Simulation summary

* 1T-palladium diselenide, ε_[1-100] = +2%, uniaxial: r²SCAN-L mean density of states in a window of roughly ±0.2 eV centred on EF 0.403 states/eV per atom, mean Fermi speed 4.705 10⁵ m/s, energy relative to the unstrained structure 2.195 meV/atom, tension-positive uniaxial stress 1.738 GPa
* Zr3VO (Cmcm), spins ferromagnetic: N12 mean density of states in a window of roughly ±0.2 eV centred on EF 1.041 states/eV per atom, spin polarization around the Fermi energy -10.94 %, largest atomic spin magnetic moment 1.324 Bohr magnetons
* ordered Hf0.5Ti2.5Ge2 (P4/m): WC mean density of states in a window of roughly ±0.2 eV centred on EF 0.848 states/eV per atom
* Pu2Co (P-62m): DFT-PBEsol mean density of states in a window of roughly ±0.2 eV centred on EF 3.406 states/eV per atom, spin polarization around the Fermi energy 71.17 %, largest atomic spin magnetic moment 4.756 Bohr magnetons
* ZrPdGe (P63mc): DFT-HSE06 mean density of states in a window of roughly ±0.2 eV centred on EF 0.226 states/eV per atom, Voigt–Reuss–Hill shear modulus 69.80 GPa, aggregate Young's modulus Y (VRH) 180.8 GPa, ΔE (vs. Pnma phase) 84.96 meV/atom, ν (Hill average) 0.295, longitudinal sound speed in the polycrystalline material 5.317 km/s
* Nb6MoRu (I4/mmm), applied [110]–[001] shear of +3.6%: M11-L mean density of states in a window of roughly ±0.2 eV centred on EF 0.673 states/eV per atom
* TaMoCo5Pt (P4/mmm), lattice parameters set to TaMoCo5Ni values: DFT-r2SCAN mean density of states in a window of roughly ±0.2 eV centred on EF 0.332 states/eV per atom, spin polarization around the Fermi energy -44.77 %, largest atomic spin magnetic moment 0.543 Bohr magnetons
* Sc2YB2N5 (R3m), at 1.5 GPa: DFT-PBEsol mean density of states in a window of roughly ±0.2 eV centred on EF 0.447 states/eV per atom
* Zr3WSe6 (R-3): DFT (LDA) mean density of states in a window of roughly ±0.2 eV centred on EF 0.613 states/eV per atom
* RhCo7 (Fm-3m): DFT (LDA) mean density of states in a window of roughly ±0.2 eV centred on EF 1.560 states/eV per atom, spin polarization around the Fermi energy -21.83 %, largest atomic spin magnetic moment 1.599 Bohr magnetons
* CdSc2Zr (P4/mmm), biaxial ε∥ = +1.5%, (001) plane: N12 mean density of states in a window of roughly ±0.2 eV centred on EF 1.085 states/eV per atom, mean Fermi speed 2.172 10⁵ m/s, average of the two in-plane principal stresses (tension taken as positive) 1.082 GPa
* TiCo2Al (P4/mmm): DFT (LDA) mean density of states in a window of roughly ±0.2 eV centred on EF 0.722 states/eV per atom, mean Fermi speed 2.787 10⁵ m/s
* Cu5Ir (Cmmm): N12 mean density of states in a window of roughly ±0.2 eV centred on EF 0.468 states/eV per atom
* Ti2W2AgCu5 (P4mm): BLYP mean density of states in a window of roughly ±0.2 eV centred on EF 0.649 states/eV per atom, largest atomic spin magnetic moment 0.003 Bohr magnetons
* UPd5Al2 (I4/mmm): DFT-r2SCAN mean density of states in a window of roughly ±0.2 eV centred on EF 0.708 states/eV per atom, spin polarization around the Fermi energy 69.25 %, largest atomic spin magnetic moment 2.412 Bohr magnetons
* Mo3Ga2 (P4/mbm), lattice parameters set to Mo3Al2 values: DFT-r2SCAN mean density of states in a window of roughly ±0.2 eV centred on EF 0.681 states/eV per atom
* MnIrCuZn (F-43m): DFT-r2SCAN (remark: not the ground state) mean density of states in a window of roughly ±0.2 eV centred on EF 0.387 states/eV per atom, mean Fermi speed 6.362 10⁵ m/s, spin polarization around the Fermi energy -13.50 %, largest atomic spin magnetic moment 3.724 Bohr magnetons
* FeNi2Ga (P4/mmm), at p = 5 GPa: DFT-r2SCAN mean density of states in a window of roughly ±0.2 eV centred on EF 0.510 states/eV per atom, mean Fermi speed 3.772 10⁵ m/s, spin polarization around the Fermi energy -31.23 %, largest atomic spin magnetic moment 2.935 Bohr magnetons
* Sc5Ag4Sn (P4/mmm): DFT-r2SCAN (remark: doubtful: the average over energy may be far from the value at the Fermi level itself, and can even change the other way) mean density of states in a window of roughly ±0.2 eV centred on EF 0.788 states/eV per atom
* Ag5Sn (R32): AM05 mean density of states in a window of roughly ±0.2 eV centred on EF 0.264 states/eV per atom
* TiPtSn (P63/mmc): LAK mean density of states in a window of roughly ±0.2 eV centred on EF 0.773 states/eV per atom
* VRh8 (I4/mmm): HISS (remark: doubtful: the average over energy may be far from the value at the Fermi level itself, and can even change the other way) mean density of states in a window of roughly ±0.2 eV centred on EF 0.627 states/eV per atom
* SrMgPt2Si2 (P-3m1): DFT (LDA) mean density of states in a window of roughly ±0.2 eV centred on EF 0.376 states/eV per atom
* Pt7Cu (Fm-3m), at p = 10 GPa: DFT (LDA) mean density of states in a window of roughly ±0.2 eV centred on EF 1.138 states/eV per atom